[MACE-MPA-0 (machine-learned potential)] PdPtSi2 (space group Pmn21), 2 + 2 superlattice: bulk modulus = 166 GPa
[PET-OMat-S (machine-learned potential)] monoclinic AlGaIn2Sb4 (space group #6): bulk modulus = 41 GPa
[SevenNet-l3i5 (machine-learned potential)] W4GeSi7 (space group Imm2): bulk modulus = 218 GPa
[SevenNet-l3i5+D3(BJ) (machine-learned potential)] orthorhombic SnTiZrHfO8 (space group #21), 2 + 2 superlattice: bulk modulus = 175 GPa
[MACE-MPA-0 (machine-learned potential)] tetragonal SnZr2SiO8 (space group #119): bulk modulus = 192 GPa
[GFN1-xTB (tight binding)] Al2Ga2P2AsSb (space group C2), 1 + 1 superlattice: bulk modulus = 68 GPa
[PBEsol] Th2N2BrCl (space group P4mm), 1 + 1 superlattice: bulk modulus = 76 GPa
[PET-MAD-S 1.6+D3(BJ) (machine-learned potential)] rhombohedral Mo2TeSSe2 (space group #160), 1 + 1 superlattice: bulk modulus = 41 GPa